First-principles data

Compound  Space group  Case  Theory  Result
Al4 Co1 Ni2 Pt1  I4mm, tetragonal  -  DFT (LDA)  calculated band-gap energy 0.00 eV
PbCdSe2  P4/mmm  -  DFT-PBEsol  mean density of states in a window of roughly ±0.2 eV centred on E_F 0.172 states/eV per atom; mean carrier speed at the Fermi energy 6.460 10⁵ m/s
Al3 Au1 In2 Se8  P-4, tetragonal  -  DFT-HSE06  calculated minimum direct band gap 1.684 eV; median photon energy of the optical transitions 6.213 eV
O8 P1 Sc2 Ta1  Cmmm, orthorhombic  at a pressure of 6 GPa  DFT-HSE06  average volume per atom 10.3 Å³/atom
MoO2  C2/m  -  DFT-r2SCAN  mean density of states in a window of roughly ±0.2 eV centred on E_F 0.236 states/eV per atom; spin polarization near E_F 100 %; largest local magnetic moment (spin contribution) 1.993 μ_B; relative energy vs. the Pa-3 polymorph -14.74 meV per atom
Fe1 Mn4 Ni4 Pt1  P4mm, tetragonal  (001) in-plane biaxial strain of +0.8%  HISS  average volume per atom 13.4 Å³/atom
Rb3NbO4  I-42m  -  SevenNet-l3i5+D3(BJ) (machine-learned potential)  lowest ω_opt(Γ) (< 0 if imaginary) 43.69 cm⁻¹
TaMo15  Pm-3m  +1% biaxial strain in the (001) plane  SevenNet-0 (machine-learned potential)  average volume per atom 16.1 Å³/atom
Al5 As4 In2 Sb3  R3m, rhombohedral  -  PET-OMat-S (machine-learned potential)  average volume per atom 27.9 Å³/atom
Fe1 Hf2 N1  R-3m, rhombohedral  -  PBEsol+SOC  calculated band-gap energy 0.00 eV
C10H6Ga2F4N4  C2/m, monoclinic  -  HSE06+BSE  binding energy E_bind of the lowest momentum-direct exciton 1.473 eV; E_X (lowest bright state) 3.643 eV; index of refraction n at a wavelength of 589 nm accounting for electron-hole attraction 1.839
I3 Si1  R-3, rhombohedral  -  PET-OMat-S+D3(BJ) (machine-learned potential)  bulk modulus 8 GPa
SrCoGaO6  P312  -  OFR2  mean density of states in a window of roughly ±0.2 eV centred on E_F 0.697 states/eV per atom; spin polarization near E_F -100 %; largest local magnetic moment (spin contribution) 1.244 μ_B
Ba1 Ca4 Sr4  I4/mmm, tetragonal  -  DFT-HSE06  mean density of states in a window of roughly ±0.2 eV centred on E_F 0.993 states/eV per atom
Ge2 H4 O2 S1 Se1  Pc, monoclinic  at a pressure of 1 GPa  HSE06+D3  first-shell H bond distance (max.) 1.518 Å; volume change -6.034 %
Cu7 Sn3  C2/m, monoclinic  -  MACE-MPA-0 (machine-learned potential)  lowest ω_opt(Γ) (< 0 if imaginary) 52.02 cm⁻¹